r²SCAN+rVV10 run on TiN(111), with a full layer of O in the places of the next N, and H on one O in three, reaction Mo(cht)(CO)3 → Mo(cht)(CO)2* + CO (Mo(cht)(CO)3 = tricarbonyl(cycloheptatriene)molybdenum), 0.93 nm² cell finished: ZPE(TS) − ZPE(separated reactants) = -0.03 eV
ωB97M-V//r²SCAN+rVV10 run on amorphous HfO2 with 6.7 OH per nm², reaction HfCl4 → HfCl3* + Cl* at a full inhibitor layer of dichlorodimethylsilane (bound by SiMe2Cl2 + H* → SiC2H6Cl* + HCl; 3.3 per nm²), less one molecule per cell,, 1.19 nm² cell (remark: not checked against measurements; an unconfirmed saddle; one patch of a glass that a learned potential made) finished: transition-state level, with the zero of energy at the separated reactants = -0.39 eV, energy barrier with respect to the adsorbed state = 1.01 eV, shift of the transition-state energy by the inhibitor, inhibited less uninhibited surface, each at its best site = 2.16 eV
transition-state theory on optB88-vdW//r²SCAN+rVV10 run on bare Ru(0001) surface, tetrakis(dimethylamido)hafnium adsorbed on a full inhibitor layer of butyltrihydroxysilane (bound by Si(nBu)(OH)3 → SiC4H11O3* + ½ H2; 5.1 per nm²), 1.57 nm² cell, gas at 10 Pa (remark: not checked against measurements; with estimated vibrations) finished: base-10 logarithm of the equilibrium fractional coverage of the intact adsorbate at 250 °C, without reactions = -7.7
r²SCAN+rVV10 run on amorphous SiO2 surface bearing 4.1 OH groups per nm², reaction O-H* + AlHMe2 → O-AlHMe* + CH4 (AlHMe2 = hydridodimethylaluminium), 1.45 nm² cell (remark: not checked against measurements; one patch of a glass that a learned potential made; the slab has a lower form) finished: reaction energy including product desorption, relative to the separated reactants = -2.87 eV